Calculations on the Au(001)/P4mm-PbZr0.5Ti0.5O3(001)/Au(001) junction in short circuit (17 cation planes thick, ending in (Zr,Ti)O2, ordered alloy, fcc Au strained to fit the film, abrupt single-domain model, planes counted from the interface that the polarization points away from) with r2SCAN+rVV10 (remark: not checked against measurements) yield a density of states at the Fermi level in cation plane 13 of 0.00019 per eV per cation, a density of states at the Fermi level in cation plane 14 of 0.00015 per eV per cation, a density of states at the Fermi level in cation plane 15 of 0.0057 per eV per cation, a density of states at the Fermi level in cation plane 16 of 0.012 per eV per cation and a density of states at the Fermi level in cation plane 17 of 0.13 per eV per cation.